First-principles data

r2SCAN+rVV10 predicts that AlB$_{12}$H$_{12}$ [P$\bar{1}$, no. 2] has a 3p orbital population per Al atom (occupied states) of 1.1, an aluminum 3p band centre (filled states only, valence band top at zero) of -5.81 eV, a 2p orbital population per B atom (occupied states) of 2.4, a boron 2p band centre (filled states only, valence band top at zero) of -5.04 eV, a 1s orbital population per H atom (occupied states) of 0.9 and a hydrogen 1s band centre (filled states only, valence band top at zero) of -5.00 eV.
DFT (r2SCAN) predicts that NiMoTi$_{2}$ [Fm$\bar{3}$m, no. 225] has a L* of 79, an a* value of 3, a CIE b* of -6 and a C* of 7.
r2SCAN+rVV10 shifted to the HSE06 gap gives ScSrTlCl$_{6}$ [P$\bar{3}$1c, no. 163] a lowest photon energy with direct absorption coefficient α$_{dir}$ ≥ 1 μm⁻¹ of 4.74 eV, a calculated excess of the optical onset over the energy gap of 0.27 eV, a lowest photon energy with direct absorption coefficient α$_{dir}$ ≥ 10 μm⁻¹ of 4.94 eV, an absorption coefficient at 589 nm from direct transitions of 0.00 per μm and an ideal PCE at 0.5 μm absorber thickness (direct transitions only) of 0.0 %.
DFT (r2SCAN) predicts that Cu$_{3}$PtNi$_{3}$ [P6$_{3}$/m, no. 176] has a 3d orbital population per Ni atom (occupied states) of 8.8, a band center ε_3d − E$_{F}$ of occupied Ni states of -1.92 eV, a 5d orbital population per Pt atom (occupied states) of 9.1, a band center ε_5d − E$_{F}$ of occupied Pt states of -4.07 eV, a 3d orbital population per Cu atom (occupied states) of 9.8 and a band center ε_3d − E$_{F}$ of occupied Cu states of -2.85 eV.
DFT (r2SCAN) gives Zn$_{5}$AgCa$_{6}$ [Cmmm, no. 65] an imaginary part of the dielectric constant due to interband transitions at 3 eV of 6.5 and an imaginary part of the dielectric constant due to interband transitions at 5 eV of 3.8.
r2SCAN+rVV10 gives RbK3U2Te6 [C2/m] a minimum uranium–tellurium bond distance d$_{min}$ of 3.08 Å, a minimum potassium–tellurium bond distance d$_{min}$ of 3.36 Å and a minimum rubidium–tellurium bond distance d$_{min}$ of 3.46 Å.
DFT (r2SCAN) predicts that Zn$_{2}$Rh$_{2}$LaB [P4/mmm, no. 123] has a 3d orbital population per Zn atom (occupied states) of 9.9, a band center ε_3d − E$_{F}$ of occupied Zn states of -7.30 eV, a 2p orbital population per B atom (occupied states) of 2.4 and a band center ε_2p − E$_{F}$ of occupied B states of -3.93 eV.
DFT (r2SCAN) predicts that Bi$_{2}$CuZr$_{6}$ [P$\bar{6}$2m, no. 189] has a 4d orbital population per Zr atom (occupied states) of 3.1, a band center ε_4d − E$_{F}$ of occupied Zr states of -1.50 eV, a 3d orbital population per Cu atom (occupied states) of 9.5, a band center ε_3d − E$_{F}$ of occupied Cu states of -3.65 eV, a 6s orbital population per Bi atom (occupied states) of 1.6 and a band center ε_6s − E$_{F}$ of occupied Bi states of -11.71 eV.
r2SCAN+rVV10 gives BaSiP$_{2}$ [C2/c, no. 15] an electron effective mass at 3° from c* of 0.90 m_0 and a conduction-band effective mass normal to that direction of 0.32 m_0.
r2SCAN+rVV10 gives AgN₂O₆ [No. 14] an electron band mass of 3.20 m_0.
r2SCAN+rVV10 gives GaPoI [Pnnm, no. 58] a mean atomic volume of 35.7 A^3/atom.
DFT (r2SCAN) predicts that NiCa$_{3}$Si$_{3}$ [C2/m, no. 12] has a 3d orbital population per Ni atom (occupied states) of 8.9, a band center ε_3d − E$_{F}$ of occupied Ni states of -2.00 eV, a 3p orbital population per Si atom (occupied states) of 3.6 and a band center ε_3p − E$_{F}$ of occupied Si states of -2.43 eV.
r2SCAN+U gives MnGa4O8 [C2/m] an effective mass of electrons along the crystallographic b axis of 3.2 m_0 and a m$_{e}$* at 4° from a of 43 m_0.
r2SCAN+rVV10 predicts that C$_{6}$H$_{8}$Cl$_{2}$N$_{2}$O$_{2}$Zn [Pc, no. 7] has an effective mass of electrons along the crystallographic b axis of 8.4 m_0, an electron effective mass m$_{e}$* at 25° to [101] of 11 m_0 and an electron effective mass m$_{e}$* at 14° to [10$\bar{1}$] of 17 m_0.
DFT (r2SCAN) gives AlOs$_{2}$V$_{2}$ [I4/mmm, no. 139] a principal EFG component V$_{zz}$ at the V site of 0.89 ×10²¹ V/m², an asymmetry parameter of the electric field gradient at V of 0.00, an absolute value of eQV_zz/h at the vanadium nucleus of 1.12 MHz, a highest NQR transition frequency for V of 0.239 MHz, a principal EFG component V$_{zz}$ at the Al site of -0.50 ×10²¹ V/m² and an asymmetry parameter of the electric field gradient at Al of 0.00.
DFT (r2SCAN) gives GaCuRhMg [Pmmm, no. 47] a ΔE$_{f}$ of -0.40 eV/atom.